Computed values

When Sr2MgGe2O7 in P-421m is calculated with r2SCAN + spin-orbit coupling, the r²SCAN bandgap including SOC is 4.38 eV.